r2SCAN gives PbGaO(BO3) (P21/m) a formation energy of -2.0 eV per atom. r²SCAN0 gives LuK<sub>3</sub>Br<sub>6</sub> (R3) a formation energy of -2.1 eV per atom. r2SCAN gives lithium metagermanate (Li<sub>2</sub>GeO<sub>3</sub>) (C2/c) a formation energy of -2.1 eV per atom. r²SCAN+U predicts that K2FeO(PO4) (P21) has a formation energy of -2.3 eV per atom. r²SCAN+U predicts that W<sub>3</sub>Ni<sub>2</sub>K<sub>8</sub>O<sub>16</sub> (C2) has a formation energy of -2.0 eV per atom. r2SCAN gives ScTl<sub>2</sub>NaF<sub>6</sub> (Fm-3m) a formation energy of -3.1 eV per atom. As measured, Ta3Si (P42/n) has a formation enthalpy of -154 kJ/mol (298 K). r2SCAN predicts that Ta<sub>3</sub>Si (I-4) has a formation energy of -0.5 eV per atom. r2SCAN gives NaMnPO<sub>4</sub>·3H<sub>2</sub>O (P3) a formation energy of -1.6 eV per atom.